{"formula": "Pb3Hf2SnO9", "sg": "Pm", "case": "on the lattice of Pb3Ti2SnO9", "xc": "rSCAN", "remark": "doubtful", "direction-averaged hole mass m_h (harmonic mean) [m_e]": 0.680}
{"formula": "Al4S3Se3", "sg": "P2/m", "xc": "PBE+D3(BJ)", "remark": "doubtful", "direction-averaged hole mass m_h (harmonic mean) [m_e]": 0.462}
{"formula": "Sn2GeSiO8", "sg": "P2/m", "xc": "PBEsol", "direction-averaged hole mass m_h (harmonic mean) [m_e]": 1.360, "VRH shear modulus G [GPa]": 115.3, "E_VRH [GPa]": 295.3}
{"formula": "BeZnSTe", "sg": "Cm", "case": "-1.6% (001) biaxial strain", "xc": "r2SCAN", "remark": "doubtful", "direction-averaged hole mass m_h (harmonic mean) [m_e]": 0.335}